[DD-r²SCAN] wurtzite GaN in P63mc, F on N's site, in its lowest form at each charge (remark: not checked against measurements): V_rel (q = +2, EF = VBM) = 6.3 Å³, relaxation volume at charge +2, Fermi level at the bottom of the conduction band = 18.4 Å³, strain derivative of the defect formation energy, dE_f/dε, for biaxial tension in the (001) plane, q = +2, EF at the VBM = -189 meV/%, rate of change of formation energy with axial tensile strain, stress applied along [100] only, charge +2, electron chemical potential at the valence band maximum = -64 meV/%